Calculated properties

4H-carborundum, point defect Na_Si, 4H, Si(k) site, neutral charge state, 3 unpaired electrons, defect concentration 1×10²⁰ cm⁻³, directionally averaged / HSE06 (partly with r2SCAN force constants) + T-matrix and Boltzmann transport (remark: the same calculation in r2SCAN missed its lab check; leaves out scattering by the defect's spin or reorientation; the change in the bonds probably reaches beyond the atoms calculated; from a small supercell, whose images affect the defect strongly) / lattice thermal conductivity at 300 K (free paths limited by boundaries to 20 nm): 24.0 W/(m K) / lattice thermal conductivity at 300 K (free paths limited by boundaries to 100 nm): 49.2 W/(m K) / lattice thermal conductivity at 300 K (free paths limited by boundaries to 1000 nm): 85.9 W/(m K)